Simulation summary

When Ruddlesden-Popper Ba2SnO4 is calculated with r²SCAN, quasi-harmonic to first order, the coefficient of linear thermal expansion parallel to c at room temperature from DFT with the r2SCAN functional is 10.6 ×10⁻⁶ K⁻¹.
We ran r²SCAN, quasi-harmonic to first order on ilmenite-type CaSnO3 and found that its coefficient of linear thermal expansion parallel to c at room temperature from DFT with the r2SCAN functional is 9.5 ×10⁻⁶ K⁻¹.